Simulation summary

Compound; Space group; Case; Functional; Formation energy [eV]
LiCuO₂; C2/m, monoclinic; neutral missing O atom (V(O)), O-rich chemical potentials; r2SCAN; 2.0
cupric dichromate; C2/c, monoclinic; neutral missing O atom (V(O)), O-rich chemical potentials; r2SCAN+U; 1.6
Mg4Nb2O9; P-3c1; neutral O vacancy, O-rich; r2SCAN; 6.1
Ac₂(AsO₃)(AsO₄); Pm, monoclinic; neutral missing O atom (V(O)), O-rich chemical potentials; r2SCAN; 1.7
ScSiS₃; R-3, rhombohedral; neutral missing Si atom (V(Si)), Si-rich chemical potentials; r2SCAN; 3.4
K₄FeCrO₈; P2₁/m, monoclinic; neutral missing O atom (V(O)), O-rich chemical potentials; r2SCAN+U; 1.2